crystal, case, theory, remark, result
otherwise H-covered Si(001)-2×1 with unrebonded SB steps, "reaction SnH4(g) → SnH3* + H* (dissociative adsorption) at two neighbouring atoms of a step's edge (bare Si and bare Si), 4.73 nm² cell", HSE06-D3(BJ)//r²SCAN+rVV10, r2SCAN+rVV10 missed its lab check on barriers; a barrierless path may exist; a spin crossing wasn't calculated; its electronic state is in doubt, "E_a from the adsorbed state 0.01 eV; energy of the transition state above the separated reactants -0.39 eV; reverse barrier height E_b,rev 2.41 eV; E_a,overall (largest energy increase from any state to a later one) 0.01 eV"
"dried amorphous SiO2, with strained, exposed Si and 1.4 free OH per nm²", "reaction BCl3 → BCl2* + Cl* (opening one of the surface's Si-O bonds), 1.45 nm² cell", ωB97M-V//r²SCAN+rVV10, r2SCAN+rVV10 missed its lab check on barriers; one patch of a glass that a learned potential made; the slab has a lower form, activation barrier relative to the adsorbed state 0.34 eV; saddle-point energy relative to the isolated reactants -0.33 eV